First-principles data

| Crystal | Space group | Theory | Result |
|---|---|---|---|
| vanadium chromium indium carbide VCrInC | P-3m1 | r2SCAN | average atomic basin volume of vanadium from Bader analysis 10.2 Å3; average atomic basin volume of chromium from Bader analysis 10.4 Å3; average atomic basin volume of indium from Bader analysis 22.2 Å3; average atomic basin volume of carbon from Bader analysis 11.2 Å3 |
| ramanite-(Rb) (RbB5O6(OH)4·2H2O) | - | r2SCAN+rVV10 | average atomic basin volume of rubidium from Bader analysis 26.5 Å3; average atomic basin volume of hydrogen from Bader analysis 1.8 Å3; average atomic basin volume of boron from Bader analysis 1.5 Å3; average atomic basin volume of oxygen from Bader analysis 18.2 Å3 |
| AgCuScCl6 | C2/c | r2SCAN+U | average atomic basin volume of silver from Bader analysis 20.1 Å3; average atomic basin volume of copper from Bader analysis 10.8 Å3; average atomic basin volume of scandium from Bader analysis 9.7 Å3; average atomic basin volume of chlorine from Bader analysis 28.0 Å3 |
| molybdenum chromium boride MoCr2B4 | Immm | r2SCAN | average atomic basin volume of molybdenum from Bader analysis 11.3 Å3; average atomic basin volume of chromium from Bader analysis 9.1 Å3; average atomic basin volume of boron from Bader analysis 7.9 Å3 |
| Nb5Mo4Ru intermetallic | P4/mmm | r2SCAN | average atomic basin volume of niobium from Bader analysis 14.7 Å3; average atomic basin volume of molybdenum from Bader analysis 18.1 Å3; average atomic basin volume of ruthenium from Bader analysis 19.4 Å3 |
| Hf4CuGa intermetallic | P4/mcc | r2SCAN | average atomic basin volume of hafnium from Bader analysis 18.7 Å3; average atomic basin volume of copper from Bader analysis 18.7 Å3; average atomic basin volume of gallium from Bader analysis 20.8 Å3 |
| CaCd2O3 | P-3m1 | r2SCAN | average atomic basin volume of calcium from Bader analysis 11.2 Å3; average atomic basin volume of cadmium from Bader analysis 14.2 Å3; average atomic basin volume of oxygen from Bader analysis 13.2 Å3 |
| HfTcPtAl intermetallic | F-43m | r2SCAN | average atomic basin volume of hafnium from Bader analysis 11.9 Å3; average atomic basin volume of technetium from Bader analysis 20.2 Å3; average atomic basin volume of platinum from Bader analysis 24.2 Å3; average atomic basin volume of aluminum from Bader analysis 6.7 Å3 |
| C11H6Cl2FN | P-1 | r2SCAN+rVV10 | average atomic basin volume of carbon from Bader analysis 9.7 Å3; average atomic basin volume of hydrogen from Bader analysis 6.2 Å3; average atomic basin volume of nitrogen from Bader analysis 15.4 Å3; average atomic basin volume of chlorine from Bader analysis 28.2 Å3; average atomic basin volume of fluorine from Bader analysis 16.8 Å3 |
| MnCo4Al3 intermetallic | Pmmm | r2SCAN | average atomic basin volume of manganese from Bader analysis 10.6 Å3; average atomic basin volume of cobalt from Bader analysis 16.4 Å3; average atomic basin volume of aluminum from Bader analysis 5.3 Å3 |
| Ba2AgAl4Ge3 | P-4m2 | r2SCAN | average atomic basin volume of barium from Bader analysis 26.2 Å3; average atomic basin volume of silver from Bader analysis 27.2 Å3; average atomic basin volume of aluminum from Bader analysis 13.5 Å3; average atomic basin volume of germanium from Bader analysis 31.8 Å3 |
| YMg3Pt2 intermetallic | Pmc2_1 | r2SCAN | average atomic basin volume of yttrium from Bader analysis 15.7 Å3; average atomic basin volume of magnesium from Bader analysis 6.8 Å3; average atomic basin volume of platinum from Bader analysis 41.5 Å3 |
| Ho-211 (BaHo2CuO5) | - | r2SCAN+U | average atomic basin volume of barium from Bader analysis 22.4 Å3; average atomic basin volume of holmium from Bader analysis 12.5 Å3; average atomic basin volume of copper from Bader analysis 9.7 Å3; average atomic basin volume of oxygen from Bader analysis 12.8 Å3 |
| holmium molybdenum sulfide HoMo6S8 | R-3 | r2SCAN | average atomic basin volume of holmium from Bader analysis 16.2 Å3; average atomic basin volume of molybdenum from Bader analysis 13.2 Å3; average atomic basin volume of sulfur from Bader analysis 22.0 Å3 |
| DyCo4B4 | P42/nmc | r2SCAN | average atomic basin volume of dysprosium from Bader analysis 13.2 Å3; average atomic basin volume of cobalt from Bader analysis 10.1 Å3; average atomic basin volume of boron from Bader analysis 8.1 Å3 |
| ErPd2Si | Pnma | r2SCAN | average atomic basin volume of erbium from Bader analysis 15.1 Å3; average atomic basin volume of palladium from Bader analysis 19.6 Å3; average atomic basin volume of silicon from Bader analysis 14.3 Å3 |